molybdenum oxytrichloride (space group C2), N_O defect, 1 in 6 / HISS / calculated gap between filled and empty levels 2.276 eV / net spin moment of the cell 5 μB
Ga3AlP3Sb (space group Amm2), Sb_Al^0 defect, 32-atom cell / HSE06 / calculated gap between filled and empty levels 0.000 eV